DFT results

r²SCAN gives trigonal GaGeO3 in P-31m, #162 a lowest optical phonon frequency at Γ (imaginary shown as negative) of 144.1 1/cm, an average high-frequency dielectric constant of 3.708, a directionally averaged long-wavelength refractive index of 1.926 and a birefringence (n_e − n_o) of 0.077.
PET-OMat-S (machine-learned potential) gives orthorhombic Ti6Mn3TlIn2 in Cmmm, #65 a lowest optical phonon frequency at Γ (imaginary shown as negative) of 75.34 1/cm.
PET-MAD-S 1.6+D3(BJ) (machine-learned potential) gives monoclinic cesium hydrogen sulfide in P2_1/m, #11 a lowest optical phonon frequency at Γ (imaginary shown as negative) of 28.71 1/cm.
HISS predicts that L21 TiCu2Al (-1% biaxial strain in the (110) plane) has a lowest optical phonon frequency at Γ (imaginary shown as negative) of 148.8 1/cm.